{"formula": "vacuum-separated ZrO2 (110) slab containing 6 cation planes and constructed from the tetragonal structure (space group P42/nmc)", "case": "top and bottom surfaces each with 1 HCl added per 26 Å², Miller indices of the 3.6 × 3.6 × 5.2 Å cell", "xc": "PBEsol on r2SCAN+rVV10 geometries", "remark": "not checked against measurements; the film left that phase as it relaxed, and what it became depends on the search", "surface excess energy per unit area relative to the parent crystal and gaseous HCl at 0 K, averaged over both sides [J m⁻²]": 0.187, "E_form from bulk monoclinic P21/c and free molecular HCl at 0 K [meV per cation]": 130.2, "ΔE_ads per HCl vs. the bare slab (exothermic if negative) [eV]": -2.703}
{"formula": "cleavage of hydrogen from surface-bound CH3CH2CH2CH3, with CH3CH2CH2CH2 and H both staying adsorbed, on NbSi2(10-12) terminated by silicon", "xc": "RPBE//rev-vdW-DF2", "remark": "the surface itself rearranges; the reactant is unbound in this method, so this means little", "energy barrier for the surface reaction from the adsorbed initial state [eV]": 1.44}
{"formula": "gas-phase reaction Al(Me-amd)(CH3)2 → Al(Me-amd)(CH3) + CH3", "case": "Me-amd: N,N'-dimethylacetamidinate", "xc": "CCSD(T)//PBE0-D3(BJ)", "remark": "not checked against measurements", "enthalpy change for the reaction at 298 K [kJ mol⁻¹]": 354.0}
{"formula": "PtAl2", "sg": "Fm-3m", "case": "(100) surface, fluorite-type structure, 17.7 Å slab, relaxed in the 1×1 cell, cut between atomic planes 1.47 Å apart, with Pt outermost on one side and Al on the other, on the side cut with Al outermost, for the outermost Al atom", "xc": "DFT-r2SCAN", "outward relaxation relative to the bulk-terminated position [Å]": -0.08, "lateral atomic relaxation from the bulk-truncated position [Å]": 0.00, "q_Bader [e]": 1.28, "nearest Al–Pt separation [Å]": 2.451}